At the PET-OMat-S (machine-learned potential) level, MgPt₂W (P4/mmm, No. 123) (remark: without LO-TO splitting) shows an ω_max(Γ) of 277 1/cm.
At the PBEsol level, BaLi₄P₂ (R-3m, No. 166) (remark: without LO-TO splitting) shows an ω_max(Γ) of 433 1/cm.